{"formula": "L21 Ru2TiSi(110)", "xc": "r2SCAN+rVV10", "vacuum work function [eV]": 4.5}
{"formula": "annealed (1250 °C/0.0032 s) Si stack of 19 nm at 6×10²⁰ P/cm³ over 1×10¹⁸ B/cm³", "xc": "r2SCAN solubility by mass action in a pair-diffusion simulation", "active surface dopant concentration Ns [10¹⁹ cm⁻³]": 33.1}
{"formula": "ScSeI", "sg": "Pmmn", "xc": "rev-vdW-DF2", "net magnetic moment μ [μ_B/atom]": 0.0}
{"formula": "Ni2Pd2As3Te2", "sg": "R3m", "xc": "r2SCAN", "net magnetic moment μ [μ_B/atom]": 0.0}
{"formula": "CuSnF6", "sg": "P-1", "xc": "r2SCAN", "formation enthalpy [eV per atom]": -2.4}
{"formula": "PtIn6Ga2O8", "sg": "Fm-3m", "xc": "r2SCAN", "crystal density [g/cm³]": 7.58, "energy above the convex hull of competing phases [meV/atom]": -36, "cohesive energy (E_coh) [eV per atom]": 4.52}
{"formula": "B3 BeS", "xc": "HSE06", "net magnetic moment μ [μ_B/atom]": 0.0}
{"formula": "CsNb3Bi2Sb3", "sg": "P63/mmc", "xc": "r2SCAN+rVV10", "energy above the convex hull of competing phases [meV/atom]": 43, "density of states at the Fermi level [per eV per atom]": 0.51}